{"compound": "regular Hf-O bonding site near the all-amorphous interface of HfO2 on InGaZn4O7", "system": "1.7 Å into the amorphous HfO2 from interface 2, total charge 0, reaction: Hf-O + H2 → Hf-H + H-O", "method": "HSE06 + transition-state theory with a kT/h prefactor", "remark": "one path at one site in one model; not checked against measurements", "base-10 logarithm of the zero-point-corrected forward rate in s⁻¹ at 125 °C": 9.2, "base-10 logarithm of the zero-point-corrected forward rate in s⁻¹ at 400 °C": 11.0, "log10 kr (s⁻¹, ZPE-corrected, T = 125 °C)": 6.4, "log10 kr (s⁻¹, ZPE-corrected, T = 400 °C)": 9.3}
{"compound": "silicon dangling bond with three oxygen back bonds near the interface between SiO2 and the polar surfaces of 4H-SiC", "system": "4.6 Å into the amorphous SiO2 from interface 1, the Si face, (0001), of 4H-SiC against SiO2, total charge 0, reaction: Si-Cl + H2O → Si-OH + HCl", "method": "r2SCAN + transition-state theory with a kT/h prefactor", "remark": "one path at one site in one model; an end point may not be fully relaxed; a higher saddle may be missing; not checked against measurements", "base-10 logarithm of the zero-point-corrected forward rate in s⁻¹ at 125 °C": -3.9, "base-10 logarithm of the zero-point-corrected forward rate in s⁻¹ at 400 °C": 3.2}
{"compound": "O-vacancy defect near the interface of an amorphous SiO2 film on amorphous InGaZnO4 (model #2)", "system": "1.2 Å into the amorphous InGaZnO4 from interface 1, total charge +2, reaction: H in the O vacancy + H on a nearby anion → the vacancy + H2", "method": "HISS + transition-state theory with a kT/h prefactor", "remark": "one path at one site in one model; the reactants have a lower arrangement; not checked against measurements", "base-10 logarithm of the zero-point-corrected forward rate in s⁻¹ at 125 °C": 1.2, "base-10 logarithm of the zero-point-corrected forward rate in s⁻¹ at 400 °C": 6.2}
{"compound": "near-interface V_O, SiO2 on Si-strained Si0.75Ge0.25(001)", "system": "5.7 Å into the amorphous SiO2 from interface 1, total charge 0, reaction: Si-Si + H2O → Si-OH + H-Si", "method": "RPBE + transition-state theory with a kT/h prefactor", "remark": "one path at one site in one model; not checked against measurements", "base-10 logarithm of the zero-point-corrected forward rate in s⁻¹ at 125 °C": -12.5, "base-10 logarithm of the zero-point-corrected forward rate in s⁻¹ at 400 °C": -1.9, "log10 kr (s⁻¹, ZPE-corrected, T = 125 °C)": -23.5, "log10 kr (s⁻¹, ZPE-corrected, T = 400 °C)": -8.4}
{"compound": "a regular Ga-O bond near the interface of amorphous HfO2 on amorphous InGa3Zn2O8", "system": "2.2 Å into the amorphous InGa3Zn2O8 from interface 1, total charge 0, reaction: Ga-O + H2 → Ga-H + H-O", "method": "HISS + transition-state theory with a kT/h prefactor", "remark": "one path at one site in one model; the bonds that change differ from those named; not checked against measurements", "base-10 logarithm of the zero-point-corrected forward rate in s⁻¹ at 125 °C": -4.2, "base-10 logarithm of the zero-point-corrected forward rate in s⁻¹ at 400 °C": 3.0, "log10 kr (s⁻¹, ZPE-corrected, T = 125 °C)": -5.2, "log10 kr (s⁻¹, ZPE-corrected, T = 400 °C)": 2.4}
{"compound": "undercoordinated Si atom with three Si neighbours near the interface of a HfO2/SiO2 stack on Si(001)", "system": "0.6 Å into the Si from interface 4, the lower (001) face of Si against SiO2, total charge 0, reaction: Si-F + H2O → Si-OH + HF", "method": "r2SCAN + transition-state theory with a kT/h prefactor", "remark": "one path at one site in one model; not checked against measurements", "base-10 logarithm of the zero-point-corrected forward rate in s⁻¹ at 125 °C": -3.3, "base-10 logarithm of the zero-point-corrected forward rate in s⁻¹ at 400 °C": 3.6, "log10 kr (s⁻¹, ZPE-corrected, T = 125 °C)": 0.4, "log10 kr (s⁻¹, ZPE-corrected, T = 400 °C)": 5.8}
{"compound": "a Si dangling bond (backed by three O) near the interface of SiO2 on Si0.5Ge0.5(001) strained to Si", "system": "3.6 Å into the amorphous SiO2 from interface 2, total charge 0, reaction: Si• + HF → Si-F + H", "method": "r2SCAN + transition-state theory with a kT/h prefactor", "remark": "one path at one site in one model; the released atom ends up bonded, not free; more than one step, with one saddle converged; not checked against measurements", "base-10 logarithm of the zero-point-corrected forward rate in s⁻¹ at 125 °C": 2.6, "base-10 logarithm of the zero-point-corrected forward rate in s⁻¹ at 400 °C": 7.0}
{"compound": "O vacancy adjacent to the Si(001)/SiO2 interface in model 2", "system": "1.4 Å into the Si from interface 1, total charge 0, reaction: Si-Si + H2 → Si-H + H-Si", "method": "RPBE + transition-state theory with a kT/h prefactor", "remark": "one path at one site in one model; may include a change elsewhere in the stack; the reactants have a lower arrangement; not checked against measurements", "base-10 logarithm of the zero-point-corrected forward rate in s⁻¹ at 125 °C": -12.1, "base-10 logarithm of the zero-point-corrected forward rate in s⁻¹ at 400 °C": -1.6}
{"compound": "threefold-coordinated N with a dangling bond (bonded to three Ga) near the SiO2/GaN(1-100) interface", "system": "0.7 Å into the GaN from interface 2, total charge 0, reaction: N• + H2 → N-H + H", "method": "r2SCAN+rVV10 + transition-state theory with a kT/h prefactor", "remark": "one path at one site in one model; not checked against measurements", "base-10 logarithm of the zero-point-corrected forward rate in s⁻¹ at 125 °C": 10.9, "base-10 logarithm of the zero-point-corrected forward rate in s⁻¹ at 400 °C": 11.9, "log10 kr (s⁻¹, ZPE-corrected, T = 125 °C)": 6.8, "log10 kr (s⁻¹, ZPE-corrected, T = 400 °C)": 9.5}
{"compound": "N dangling bond bonded to two Si and one Al, close to the interface of Si3N4 on polar Al0.25Ga0.75N faces", "system": "1.2 Å into the amorphous Si3N4 from interface 1, the metal face, (0001), of Al0.25Ga0.75N against Si3N4, total charge +1, reaction: N-H + H on an anion → bare N + H2", "method": "HISS + transition-state theory with a kT/h prefactor", "remark": "one path at one site in one model; an end point may not be fully relaxed; more than one step, with one saddle converged; a lower spin state wasn't relaxed; not checked against measurements", "base-10 logarithm of the zero-point-corrected forward rate in s⁻¹ at 125 °C": -54.5, "base-10 logarithm of the zero-point-corrected forward rate in s⁻¹ at 400 °C": -26.7}
{"compound": "missing O atom near the interface of amorphous HfO2 with amorphous SiO2", "system": "5.4 Å into the amorphous SiO2 from interface 1, total charge 0, reaction: Si-Si + H2 → Si-H + H-Si", "method": "HISS + transition-state theory with a kT/h prefactor", "remark": "one path at one site in one model; not checked against measurements", "base-10 logarithm of the zero-point-corrected forward rate in s⁻¹ at 125 °C": -32.7, "base-10 logarithm of the zero-point-corrected forward rate in s⁻¹ at 400 °C": -13.8}
{"compound": "an N dangling bond (backed by two Si) near the interface of Si2N2O on Si(001)", "system": "0.9 Å into the amorphous Si2N2O from interface 1, total charge 0, reaction: N• + H2 → N-H + H", "method": "LC-ωPBE + transition-state theory with a kT/h prefactor", "remark": "one path at one site in one model; the dangling bond's spin starts on another atom; the released atom ends up bonded, not free; an end point may not be fully relaxed; more than one step, with one saddle converged; not checked against measurements", "base-10 logarithm of the zero-point-corrected forward rate in s⁻¹ at 125 °C": 0.1, "base-10 logarithm of the zero-point-corrected forward rate in s⁻¹ at 400 °C": 5.5}
{"compound": "a regular Al-O bond near the interface of amorphous Al2O3 on bixbyite In2O3(001)", "system": "0.4 Å into the amorphous Al2O3 from interface 1, total charge 0, reaction: Al-O + H2 → Al-H + H-O", "method": "RPBE + transition-state theory with a kT/h prefactor", "remark": "one path at one site in one model; the bonds that change differ from those named; not checked against measurements", "base-10 logarithm of the zero-point-corrected forward rate in s⁻¹ at 125 °C": -0.8, "base-10 logarithm of the zero-point-corrected forward rate in s⁻¹ at 400 °C": 5.1}
{"compound": "a regular O atom near the interface of amorphous HfO2 on amorphous In3GaZn2O8", "system": "4.0 Å into the amorphous In3GaZn2O8 from interface 1, total charge +1, reaction: O-H → H on another O, sought towards the channel's middle", "method": "r2SCAN + transition-state theory with a kT/h prefactor", "remark": "one path at one site in one model; not checked against measurements", "base-10 logarithm of the zero-point-corrected forward rate in s⁻¹ at 125 °C": 11.0, "base-10 logarithm of the zero-point-corrected forward rate in s⁻¹ at 400 °C": 12.0}
{"compound": "a regular As-As bond near the interface of Al2O3 on As-terminated In0.5Ga0.5As(001)", "system": "1.2 Å into the In0.5Ga0.5As from interface 2, the lower As-terminated (001) face of In0.5Ga0.5As against Al2O3, total charge +1, reaction: among the atoms of As-H-As, a step that breaks As-As and As-H and forms As-As and O-H", "method": "HISS + transition-state theory with a kT/h prefactor", "remark": "one path at one site in one model; a more direct path may be much lower; more than one step, with one saddle converged; not checked against measurements", "base-10 logarithm of the zero-point-corrected forward rate in s⁻¹ at 125 °C": -11.7, "base-10 logarithm of the zero-point-corrected forward rate in s⁻¹ at 400 °C": -1.4, "log10 kr (s⁻¹, ZPE-corrected, T = 125 °C)": 5.0, "log10 kr (s⁻¹, ZPE-corrected, T = 400 °C)": 8.5}
{"compound": "a Si dangling bond (backed by one Ge, one O and one Si) near the interface of HfO2/SiO2 on Si0.5Ge0.5(001) strained to Si", "system": "0.4 Å into the Si0.5Ge0.5 from interface 4, the lower (001) face of Si0.5Ge0.5 against SiO2, total charge 0, reaction: Si• + H2 → Si-H + H", "method": "RPBE + transition-state theory with a kT/h prefactor", "remark": "one path at one site in one model; the released atom ends up bonded, not free; the same calculation in HSE06 missed its lab check", "base-10 logarithm of the zero-point-corrected forward rate in s⁻¹ at 125 °C": 1.7, "base-10 logarithm of the zero-point-corrected forward rate in s⁻¹ at 400 °C": 6.5}